Calculated properties

InZn$_{2}$Sb$_{2}$ in No. 164 | PET-OMAD-S (machine-learned potential) | volume per atom: 24.1 Å^3/atom
Pt$_{13}$Co$_{3}$ in No. 38 | DFT (r2SCAN) | length of lattice vector a: 5.457 Å | cell length b: 9.141 Å | c-axis lattice parameter: 9.468 Å
RuCo2Rh6 in Immm | DFT-PBEsol | volume per atom: 12.8 Å^3/atom
8H-ZnS in No. 186, Hg$_{\mathrm{Zn}}$ (site 2 of 4), 12.5% Hg | DFT (r2SCAN) | calculated maximum bandgap in the neighbourhood of the Fermi energy: 1.409 eV | calculated energy gap between occupied and unoccupied states: 1.409 eV; vs experimental value: undoped ZnS (8H, P63mc): band gap 3.83 eV
IrLaO$_{4}$(001) surface in No. 14, 7.4 Å film | r2SCAN+rVV10 | density of states within about 0.2 eV of the Fermi energy: 0.538 states/eV per atom
CoPdO$_{2}$ delafossite, Ru$_{\mathrm{Pd}}$, 1 in 7 | DFT (r2SCAN) | density of states within about 0.4 eV of the Fermi energy: 0.246 states/eV per atom | spin polarisation of the electronic states near the Fermi level: -23.79 % | total spin magnetic moment of the cell: 1.996 Bohr magnetons
CdTe in No. 59 | r2SCAN+SOC | calculated minimum direct band gap: 1.021 eV; vs experimental value: CdTe (zinc blende, F-43m): band gap 1.5 eV
Ga3MnY2 in P6_3/mmc, no. 194, Cu atom occupying a Mn lattice site (CuMn), 25% Cu | DFT (r2SCAN) | density of states within about 0.4 eV of the Fermi energy: 0.568 states/eV per atom | spin polarisation of the electronic states near the Fermi level: 2.29 % | total spin magnetic moment of the cell: 9.644 Bohr magnetons | maximum spin magnetic moment on a single atom: 3.800 Bohr magnetons
Ca2NiAgC in P4/mmm, neutral Ag vacancy, 30-atom cell | DFT (r2SCAN) | mean outward relaxation of the nearest neighbours around the defect: -0.009 Å | maximum host-atom displacement: 0.042 Å
VCo3 in Pm-3m, (311) surface, 4.2 Å film | DFT-PBEsol (remark: doubtful: the cells may differ in a second way, such as a distortion that only some of them made, so their differences needn't come from the stated change) | density of states within about 0.2 eV of the Fermi energy: 1.255 states/eV per atom | spin polarisation of the electronic states near the Fermi level: -44.49 % | maximum spin magnetic moment on a single atom: 1.282 Bohr magnetons
Ga$_{2}$CuTe$_{4}$, (101) film, about 10 Å thick (on the ordered crystal's own axes), with S for the outermost Te | DFT-PBEsol | mean nearest-neighbour distance: 2.419 Å | distance between the outermost atomic planes: 8.615 Å | distance from a substituent to the closest unsubstituted atom of the slab: 2.163 Å
Y$_{2}$Ba$_{3}$O$_{6}$(101) surface in No. 139, 4.3 Å film | DFT (r2SCAN) | mean nearest-neighbour distance: 2.266 Å | separation of the film's two opposite outermost atomic planes: 3.641 Å | minimum atomic pair distance r$_{min}$: 2.084 Å
BaAs$_{2}$O$_{6}$ in No. 15, Bi$_{\mathrm{As}}$ (6-fold site), 1 in 8 | hybrid DFT (HSE06) | length of lattice vector a: 7.441 Å | cell length b: 18.12 Å | c-axis lattice parameter: 5.161 Å | doped-site bond distance d$_{avg}$, averaged over the 6 nearest neighbours: 2.090 Å | volume change per atom: 4.094 %
ordered Al$_{1.5}$Ga$_{0.5}$TiO$_{5}$ in No. 8 | MACE-MPA-0 (machine-learned potential) | transverse sound velocity v$_{t}$ of the polycrystalline aggregate: 4.551 km/s | θ$_{D}$^el: 685.2 K
Zr3C2Sn in P63/mmc, neutral Zr vacancy (6-fold site), 36-atom cell | DFT (r2SCAN) | mean outward relaxation of the nearest neighbours around the defect: 0.153 Å | maximum host-atom displacement: 0.154 Å
MgYAlGe2 in P3m1, (11-20) surface, 6.4 Å film | hybrid DFT (HSE06) | EA: 4.18 eV
FeRuLaSi$_{2}$ in No. 119 | DFT-PBEsol | formation enthalpy: -0.75 eV/atom
MgSiO3 post-perovskite in Cmcm, Hf substituting for Mg, 1 in 12 | hybrid DFT (HSE06) | calculated maximum bandgap in the neighbourhood of the Fermi energy: 5.578 eV | calculated energy gap between occupied and unoccupied states: 1.341 eV; vs experimental value: undoped MgSiO3 (enstatite, Pbca): band gap 8.8 eV (300 K, normal-incidence specular reflectance)
Ni$_{5}$Fe$_{2}$(11-20) surface in No. 166, 3.7 Å film | DFT (r2SCAN) | net magnetization: 1.46 μ_B/atom
EuOBr in P4/nmm | DFT (r2SCAN) (remark: doubtful: it includes the strain energy of another functional's geometry) | formation enthalpy: -2.80 eV/atom
In2Al2NP3 in P3m1, neutral N-on-P antisite (next to 4 Al), 32-atom cell, from the pure elements | DFT (LDA) (remark: doubtful: it includes the strain energy of another functional's geometry) | E$_{form}$: -0.11 eV
HgPb$_{5}$Te$_{6}$(010) surface in No. 12, 20.3 Å film | DFT (LDA) | EA: 4.79 eV
MoCoP$_{2}$ in No. 194 | hybrid DFT (HSE06) (remark: doubtful: it includes the strain energy of another functional's geometry) | formation enthalpy: -0.59 eV/atom
ZrHf$_{2}$ScN$_{4}$ in No. 10, Va$_{\mathrm{Zr}}^{0}$, 32-atom cell | optB88-vdW | density of states within about 0.4 eV of the Fermi energy: 0.236 states/eV per atom